At the HSEsol level, sulvanite TaCu3S4 (lattice fixed to that of Cu3TaSe4) shows a calculated smallest valence-to-conduction band gap at the same k-point of 3.473 eV.
At the SCAN level, ZrHf3O8 in #121 shows a calculated smallest valence-to-conduction band gap at the same k-point of 4.974 eV.
According to PBE0@PBE, AgLiClBr in #123 ((100) plane strained biaxially by -2.4%) has a calculated smallest valence-to-conduction band gap at the same k-point of 5.042 eV.
According to PBE, a sheet of InS (lattice fixed to that of InSe) has a calculated smallest valence-to-conduction band gap at the same k-point of 1.151 eV.
According to GW (G0W0@PBE), Ca3NSb in Pm-3m has a calculated smallest valence-to-conduction band gap at the same k-point of 1.069 eV.
According to HSEsol, a sheet of In2TeSe (in-plane εxx = εyy = +2.25%) has a calculated smallest valence-to-conduction band gap at the same k-point of 1.653 eV.
According to PBE+D3(BJ), HfSSe in P3m1 (+3% biaxial strain in the (0001) plane, other dimensions held) has a calculated smallest valence-to-conduction band gap at the same k-point of 1.512 eV.
At the mBJ level, 51R-SiC ((0001) plane strained biaxially by +1%) shows a calculated smallest valence-to-conduction band gap at the same k-point of 4.077 eV. Measurements on unstrained SiC (3C, F-43m) find a smallest direct gap of 6.0 eV (298 K).